Simulation summary

AgInMg₂Te₄ (I-42m, #121), (101) face, outermost layer a half layer of Ag, subsurface Te, from the bulk band edges
functional: HSE06
electron affinity χ: 3.8 eV

Mo₃Si₄ (I4/mmm, #139), (001) face, outermost layer Si, subsurface Mo
functional: r²SCAN
average surface energy: 2.36 J m⁻²
average isotropic surface stress (positive = tensile): -0.3 N/m